First-principles data

crystal, symmetry, system, theory, workfunction [eV]
TaMnIrPt(100) surface, Pmmm, "top layer MnIr, then TaPt", r2SCAN, 4.5